With DFT (LDA), we obtain for layered hexagonal (held flat) Al0.75Sc0.25N with Mg on 18.8% of the cation sites and compensating vacancies on 6.25% of the N sites (stress-free, one quasi-random Al27Sc12Mg9N45 cell) (remark: not checked against measurements) a unit-cell edge length a of 3.428 Å and a c of 4.246 Å.

With optB88-vdW//rev-vdW-DF2, we obtain for CH3CHC(O)CHC on Ru(0001) (remark: the same calculation in rev-vdW-DF2 missed its lab check) an E_form (ref. CH4(g), H2O(g), H2(g)) of 3.92 eV.

Calculations on the Co(tmeda)Cl2 + AlH3 → CoH(tmeda)Cl + AlH2Cl ligand-transfer reaction in the gas phase (tmeda: tetramethylethylenediamine) with ωB97X-D3(BJ) yield an Al–Cl internuclear separation for the new bond in the second-listed product of 2.10 Å, a Mayer bond order of the new Al-Cl bond in the second product of 1.18 and a Hirshfeld charge on Al in the second product of 0.52 e.

Calculations on a two-atom system of uncharged Si and Sb in free space (lowest-lying state found, rV(r)/(Z_1Z_2) in atomic units) with scalar-relativistic r2SCAN (remark: not checked against measurements; the basis may hold a barely bound electron too tightly) yield a ratio of the interatomic potential to the unscreened nuclear Coulomb repulsion at 0.4 Å of 0.0971.

With hybrid DFT (HSE06), we obtain for Ir_{i} in monoclinic hafnium oxide in P21/c (spin magnetic moments of 0 and 1 μB in charge states +1 and 0, respectively) (remark: one charge is never the lowest (negative U); the host also self-traps holes; such values missed their lab check) an emission FWHM at 0 K for hole capture in charge state 0 of 0.52 eV.

Calculations on substitutional V on the Si sublattice at an anti-phase boundary on (110) in SiC (silicon carbide) in F-43m (after shear displacement parallel to the boundary plane, starting from the ideal structure, defect charge q = +1) with DFT (r2SCAN) yield a nearest-neighbour distance of V at the site closest to the fault plane of 1.901 Å and a distance between V and its closest neighboring atom, far from the fault of 1.921 Å.

Calculations on amorphous Ru65P35 (melt-quenched) with r2SCAN on PBEsol geometries (remark: a learned potential made the glass) yield a rough Ru-derived fraction of the atom-projected DOS at the Fermi level of 97 % and a rough P-derived fraction of the atom-projected DOS at the Fermi level of 3 %.

With DFT (r2SCAN), we obtain for a Zn atom (bonded to 4 O; 2.33 Å from the defect) at interstitial H (charge -1; as H on metal; nearest metals Ga at 1.8 Å, In at 2.0 Å, Zn at 2.3 Å, Ga at 2.9 Å and In at 3.2 Å) in amorphous InGaZnO4 (remark: such values missed their lab check; a learned potential made the glass; usually not the lowest form at this charge; includes a lasting rearrangement of the glass) a C_Q(⁶⁷Zn) of -17.4 MHz and an EFG tensor asymmetry of 0.40.